DFT results

Hf(NMe2)4 on the clean Ti(0001) surface, coverage 0.84 × 10¹⁴ cm⁻², molecular state
functional: vdW-DF2
remark: may include a change of the slab's magnetic state; at best metastable, as a reacted form is lower in r2SCAN+rVV10
shortest bond from adsorbate Hf to surface Ti: 3.03 angstrom

HfI$_4$/C54-TiSi$_2$(001) adsorption system with a bare substrate, coverage 0.64 × 10¹⁴ cm⁻², molecular state
functional: r2SCAN+rVV10
remark: the thin slab distorts; the surface is metastable, as it has a lower form
shortest bond from adsorbate Hf to surface Ti: 3.23 angstrom
shortest bond from adsorbate I to surface Ti: 2.83 angstrom
shortest bond from adsorbate Hf to surface Si: 2.59 angstrom
largest Hf-I bond length change upon adsorption: 0.395 angstrom